DFT results

compound	symmetry	method	result
TiTa2Te6	C2/m, #12	r2SCAN+rVV10	Drude plasma energy ħΩ_p 2.86 eV; root mean square (RMS) electron velocity on the Fermi surface 3.77 ×10⁵ m/s; figure of merit ρ0λ 24.3 ×10⁻¹⁶ Ω m²; min. plasma freq. 0.97 eV; largest intraband plasma frequency 3.58 eV; ρ × λ (best axis) 16.1 ×10⁻¹⁶ Ω m²
davanite (K2TiSi6O15)	-	DFT (r2SCAN)	K/μ 1.71; longitudinal wave velocity 6.76 km s⁻¹; speed of sound (transverse waves) 3.87 km s⁻¹; average acoustic velocity 4.30 km s⁻¹; ΘD 541 K; κ_min 1.4 W m⁻¹ K⁻¹
La2IrGa3	Cm, #8	DFT (r2SCAN)	average Bader charge of La 1.43 e; average Bader charge of Ir -1.65 e; average Bader charge of Ga -0.40 e
ZrRh4Zn2Ga	P4/mmm, #123	DFT (r2SCAN)	minimum rhodium–gallium bond distance d_min 2.60 angstrom; minimum rhodium–zinc bond distance d_min 2.60 angstrom; minimum zirconium–rhodium bond distance d_min 2.70 angstrom
La8CoCu2	C2/m, #12	DFT (r2SCAN)	principal EFG component Vzz at the Co site -0.30 ×10²¹ V/m²; cobalt electric field gradient (EFG) asymmetry parameter 0.53; magnitude of e²qQ/h at the Co site 3.05 MHz; maximum cobalt nuclear quadrupole resonance (NQR) frequency 0.634 MHz; principal EFG component Vzz at the Cu site 3.81 ×10²¹ V/m²; copper electric field gradient (EFG) asymmetry parameter 0.77
CaRh2Cu4	I4/mmm, #139	DFT (r2SCAN)	G 52.5 GPa; E-modulus 140 GPa; Poisson ratio (ν) 0.33; ρ 8.14 g/cm^3; K 138 GPa; universal anisotropy index (5G_V/GR + KV/KR − 6) 0.56
Zr4InSn	P4/mcc, #124	DFT (r2SCAN)	ΔHf -0.37 eV/atom
rocksalt SnS	-	DFT (r2SCAN)	reflectance at 450 nm 58 %; reflectance at 550 nm 56 %; reflectance at 633 nm 52 %; reflectance at 650 nm 52 %
Fe2Pd4Au3	C2/m, #12	DFT (r2SCAN)	G 38.9 GPa; E-modulus 108 GPa; Poisson ratio (ν) 0.39; ρ 13.6 g/cm^3; K 168 GPa; universal anisotropy index (5G_V/GR + KV/KR − 6) 1.7
SrPd2Zn3	Cmcm, #63	DFT (r2SCAN)	partial DOS of Sr 4d states at EF per eV and Sr atom 0.63; partial DOS of Pd 4d states at EF per eV and Pd atom 0.13; partial DOS of Zn 3d states at EF per eV and Zn atom 0.007
RbU3O9	Cmmm, #65	hybrid DFT (HSE06)	calculated smallest direct band-gap energy Eg,dir 2.81 eV
Hf7SiO16	P1, #1	DFT (r2SCAN)	C11 275 GPa; C12 154 GPa; C13 117 GPa; C22 230 GPa; C23 96.5 GPa; C33 356 GPa